First-principles data

We ran PET-OMat-S (machine-learned potential) on Al3InP4 [P-43m] and found that its energy of mixing from AlP and InP in the F-43m structure is 9.595 meV/atom.